WPd6Ga intermetallic (P4/mmm, tetragonal); r²SCAN; shortest Pd–Pd distance: 2.73 Å; dNN(W–Pd): 2.73 Å; dNN(Pd–Ga): 2.75 Å
Hf3Ru2Pt intermetallic (P4/mmm, tetragonal); r²SCAN; dNN(Hf–Ru): 2.80 Å; dNN(Hf–Pt): 2.87 Å
Ba4Ni intermetallic (Pm-3m, cubic); r²SCAN; dNN(Ba–Ni): 3.17 Å; shortest Ba–Ba distance: 4.48 Å
Ba2CuIn4Ga3 intermetallic (P-4m2, tetragonal); r²SCAN; dNN(Cu–In): 2.73 Å; dNN(In–Ga): 2.73 Å; dNN(Ba–Ga): 3.61 Å